DFT results

harmonic transition-state theory on RPBE//rev-vdW-DF2 predicts that the reaction Hf(NH3)Cp2Cl2* → Hf(NH2)Cp2Cl2* + H* on Hf/N-terminated HfN(100) (remark: an adsorbate's ring lies on the surface, and has nearly left its metal; the barrier may be far too high, as the path may not begin at the reactant's lowest pose; only an estimate, as no saddle converged) has a log10 of the site-normalized backward rate constant in s⁻¹ at unit coverages, 300 °C of -9.8.
rev-vdW-DF2//r²SCAN+rVV10 gives the reaction Cu(THF)* + THF(g) → Cu(THF)2* at a top Cu atom (originally bonded to 3 Cl) on CuCl(110) surface (periodic surface cell, 1.60 nm² in area) (remark: not checked against measurements; a state may be metastable; the whole slab distorted, so it may not be the real surface) a reaction energy ΔE for taking up the ligand of -0.38 eV.
ωB97M-V//r²SCAN+rVV10 predicts that the etch reaction LiF(s) + NH3(g) → Li(NH2)(g) + HF(g) of bulk LiF [Fm-3m] (remark: only r2SCAN+rVV10 has a lab check's verdict) has an overall reaction energy per atom removed of 4.55 eV.
DFT (PBEsol) gives Ti_Nb at the 1/2⟨111⟩ screw dislocation in niobium metal [Im3̄m] (1/2⟨111⟩ dislocation, line along ⟨111⟩, one defect every 8.5 Å along the dislocation) (remark: the same calculation in r2SCAN missed its lab check in other metals) a binding energy to the dislocation (positive = attractive) of 0.14 eV.
PBEsol ΔSCF on r²SCAN geometries predicts that the Mg_Al-Hᵢ complex in rhombohedral LAO (charge -2, atom: Mg with 6 O at 1.99 to 2.06 Å and 1 H at 2.09 Å, part of the defect) (remark: such values missed their lab check, which had only other elements; the frozen core may make Mg's shifts 10 to 20% too large) has a Mg 2p core-level shift with respect to Mg_Al in the -1 charge state of 0.06 eV.
r²SCAN+rVV10 gives the etch step (*Ge)(*GeF)GeF2 + Cl(g) → (*Ge)GeClF2 + *GeF• (Cl• breaking the Ge-Ge chain bond; once the site has reacted with 1 F2) on Ge(110), with one F on each top Ge atom (1.36 nm² cell) a d(Ge–Cl) of the new bond in the product of 2.13 Å.
r2SCAN meta-GGA predicts that an O vacancy near the interface of HfO2/SiO2 on Si(001) (model 2) (3.1 Å into the amorphous HfO2 from interface 3, the second interface of SiO2 with HfO2, at a site bonded to 3 Hf, Fermi level at the VBM of Si, against O2 molecules) (remark: one site in one model; not converged with the cell's size; not checked against measurements) has an E_form(q = +1) of 5.28 eV.
RPBE on rescaled r²SCAN geometries gives the point defect Brᵢ in iridium monosilicide [Pnma] (another low-energy site, Br coordinated by 4 Ir and 5 Si, host Si and Ir displaced off the lattice sites, 1.07 Å from the nearest ideal Ir site) (remark: not checked against measurements; the lowest interstitial has a host atom off its site, which may take a high barrier to reach; the small cell strains the interstitial, raising its energy) a ZPE-uncorrected site energy measured from the r2SCAN-preferred bromine site (coordination of 6 Ir and 3 Si, host silicon displaced off the lattice sites) of -0.14 eV.
r2SCAN meta-GGA gives Al-substituting Co at the [001] symmetric tilt Σ5 (210) grain boundary in CsCl-type RuAl (1 solute atom per 1.19 nm²) (remark: not checked against measurements) a solute segregation energy to the energetically preferred site from a substitutional site in bulk RuAl (negative if bound) of -0.08 eV.
DFT (PBEsol) gives BeTe [F-43m] (in tension along [111], other stresses relaxed) (remark: not checked against measurements) an engineering strain corresponding to the ideal tensile strength of 15 %.
PBEsol ΔSCF on r²SCAN+rVV10 geometries predicts that a surface Hf atom (bonded to 5 O and N, and to O of the adsorbate; 1.2 Å below the adsorbate-free surface's top heavy atom) beside intact adsorbed EtOH on aminated m-HfO₂(001) with 3.8 bridging NH₂/nm² and 3.8 bridging OH/nm² (coverage = 0.95/nm2) (remark: its lab check passed, but had no case like this; the surface is metastable, as it has a lower form; less sure for a transition metal in a compound) has a Hf 4f7/2 binding energy shift relative to the substrate peak of -0.15 eV.
HSE06 hybrid DFT gives Ge on Si's site next to interstitial Cu in diamond cubic Si [Fd-3m] (charge 0, spin 1/2, about C2v symmetry, nucleus: Si with 4 Si at 2.36 Å, 4.71 Å from the atom with the most spin, mean of 2 alike) (remark: probably depends on the cell's size; the isotropic part lacks core polarization) a Fermi-contact hyperfine coupling a for silicon-29 of -26.7 MHz and an anisotropic ²⁹Si hyperfine constant b (A∥ = a + 2b) of -0.35 MHz.
PBE0-D3(BJ)/SMD//B3LYP-D4 with 12 explicit outer waters gives [Ce(HO₂)(H₂O)₇]3+ = [Ce(O₂)(H₂O)₇]2+ + H+ (aqueous) (ligand, in any protonation state: peroxide) (remark: the same calculation in ωB97M-V/SMD missed its lab check; the method's mean absolute error on like measurements is 2.2 log units) an acid ionization constant (pK_a) at 25 °C of -3.0.
PBEsol on r²SCAN geometries gives Li on Ag's site in Ag [Fm-3m] (remark: not checked against measurements) a dissolution energy of Li, referenced to bulk Li of -0.55 eV.
r2SCAN meta-GGA gives beryllium [P6₃/mmc] (fully relaxed (0001)[21̄1̄0] shear deformation) a ΔV/V_0 at shear strain γ = 1.4% of 0.0 %, a ΔV/V_0 at shear strain γ = 3.5% of 0.1 %, a ΔV/V_0 at shear strain γ = 7% of 0.2 %, a ΔV/V_0 at shear strain γ = 10.5% of 0.3 %, a ΔV/V_0 at shear strain γ = 14% of 0.5 % and a ΔV/V_0 at shear strain γ = 15.8% of 0.6 %.
HSE06 hybrid DFT predicts that La on Hf's site next to Si on Hf's site in HfSiO4 [I41/amd] (charge -2, spin 1/2, about C1 symmetry, nucleus: Hf with 8 O at 2.00 to 2.36 Å, 3.94 Å from the atom with the most spin) (remark: the isotropic part lacks core polarization) has a smallest-magnitude principal value of the ¹⁷⁷Hf hyperfine tensor of -1.39 MHz, a ¹⁷⁷Hf principal hyperfine coupling constant (middle by magnitude) of -1.51 MHz and a principal component of A(¹⁷⁷Hf) with the largest absolute value of -1.68 MHz.